First-principles data

Compound & Case & Method & Remark & Result \\
\hline
m-ZrO$_2$ (100) slab in vacuum (P21/c, 4 cation layers) & uncovered surfaces & r2SCAN+rVV10 & not checked against measurements & vertical distance from cation layer 1 to cation layer 2, counted from the surface and averaged over the upper and lower faces 2.210 angstrom; vertical distance from cation layer 2 to cation layer 3, counted from the surface and averaged over the upper and lower faces 2.814 angstrom \\
m-HfO$_2$ (111) slab in vacuum (P21/c, 5 cation layers) & bare slab, in-plane cell relaxed, areas from the unrelaxed cell & r2SCAN+rVV10 & not checked against measurements & vertical distance from cation layer 1 to cation layer 2, counted from the surface and averaged over the upper and lower faces 2.831 angstrom; vertical distance from cation layer 2 to cation layer 3, counted from the surface and averaged over the upper and lower faces 2.850 angstrom \\
unsupported (112) nanosheet comprising 8 cationic layers of t-Hf$_{0.5}$Zr$_{0.5}$O$_2$ (P42/nmc) & indexing basis (a, b, c) = (3.6, 3.6, 5.2) Å, interleaved Hf and Zr planes, ε$_∥$ = +1.5% (biaxial), both faces bare & r2SCAN+rVV10 & not checked against measurements; it may have no barrier to the lower form; only metastable & vertical distance from cation layer 1 to cation layer 2, counted from the surface and averaged over the upper and lower faces 1.628 angstrom; vertical distance from cation layer 2 to cation layer 3, counted from the surface and averaged over the upper and lower faces 1.831 angstrom; vertical distance from cation layer 3 to cation layer 4, counted from the surface and averaged over the upper and lower faces 1.718 angstrom; vertical distance from cation layer 4 to cation layer 5, counted from the surface and averaged over the upper and lower faces 1.878 angstrom \\